Computed values

| Crystal | Case | Theory | Result |
|---|---|---|---|
| ferroelectric NaNO₂ | Naᵢ× defect, 32-atom cell, from the pure elements | SevenNet-l3i5 (machine-learned potential) | defect formation enthalpy ΔH_f -0.86 eV |
| rutile-type IrO₂ (001) surface | 4.7 Å film | PBEsol | ⟨d_NN⟩ 1.906 Å; film thickness measured between the outermost atomic centers 3.093 Å; min. internuclear distance 1.880 Å |